Simulation summary

When the reaction CH3C(CH)CHC(CH2)CH3* + O* → CH3C(C)CHC(CH2)CH3* + OH* on Ru(0001) is calculated with harmonic transition-state theory on rev-vdW-DF2 (remark: this method missed its lab check on barriers), the common logarithm of the rate constant of the forward reaction in s⁻¹ per site, at 200 °C and unit coverages is -0.5, the common logarithm of the rate constant of the forward reaction in s⁻¹ per site, at 300 °C and unit coverages is 1.9, the common logarithm of the rate constant of the forward reaction in s⁻¹ per site, at 400 °C and unit coverages is 3.7 and the log10 of the backward rate constant in site⁻¹ s⁻¹ at 300 °C and unit coverages is 4.2.